According to PBEsol ΔSCF on r2SCAN+rVV10 geometries, a C atom (in C8H22HfN3; bonded to 2 H, N and C; one of 4 alike) of the adsorbed product of the step O-Hf(NEt2)3* + NH3 → O-Hf(NH2)(NEt2)2* + HNEt2 (earlier: Hf(NEt2)4 binds at O-H and loses NEt2 as HNEt2) on α-cristobalite SiO2(101) with 4.9 single silanols per nm² (coverage 0.61 per nm²) (remark: not checked against measurements; the product may have lower forms) has a core-level C 1s binding-energy shift (relative to C bonded to 2 H, N and C in gaseous Hf(NEt2)4, a mean over 8 such atoms) of 0.08 eV.

According to PBEsol ΔSCF on r2SCAN+rVV10 geometries, a C atom (in C5H5Mg; bonded to H, 2 C and Mg; one of 5 alike) of the adsorbed product of the step O-H* + MgCp2 → O-Mg(C5H5)* + CpH on hydroxylated (001) surface of monoclinic HfO2 with 7.6 bridging OH groups per nm² (adsorbed at a surface density of 0.95 × 10¹⁴ per cm²) (remark: not checked against measurements; the product may have lower forms) has a shift in carbon 1s binding energy from that of carbon bonded to H, 2 C and Mg in gaseous bis(cyclopentadienyl)magnesium of -1.18 eV.